DFT results

Within r²SCAN, a (11-23) slab of B6 Lu1 Ta2 (R-3m, no. 166) is found to have a surface energy of 2.33 J/m2. Ga1 N2 Th2 (P4/nmm, no. 129) was studied in DFT-LDA, where its formation energy equals -1.41 eV/atom. As2 Ba3 S6 (R3c, no. 161) was studied in optB86b-vdW, where its net magnetic moment equals 0.00 μB/atom. Mo3 S2 Ta3 (P4mm, no. 99) (NM calculation) was studied in r²SCAN+rVV10, where its density equals 11.23 g/cm³, its cohesive energy equals 6.62 eV/atom and its states at Fermi level equals 0.578 per eV per atom.